DFT results

When O at the Σ5 [001] symmetric tilt grain boundary with (210) boundary plane in fcc Rh (at interstitial sites, 6.19 atoms nm⁻² of solute) is calculated with r2SCAN, the shortest O-Rh contact is 1.98 angstrom, the q_Bader(O solute) is -0.88 e and the solute-induced expansion normal to the boundary (relative to the clean boundary) is 0.22 angstrom.
We ran a collision-limit estimate on ωB97M(2)//PBE0-D3(BJ) on the gas-phase reaction Hf(NHtBu)4 → Hf(NHtBu)3 + NHtBu (remark: not checked against measurements) and found that its log10 of an upper bound on the high-pressure rate constant in s⁻¹ at 200 °C is -26.0, its log10 of an upper bound on the high-pressure rate constant in s⁻¹ at 300 °C is -17.8 and its log10 of an upper bound on the high-pressure rate constant in s⁻¹ at 400 °C is -12.1.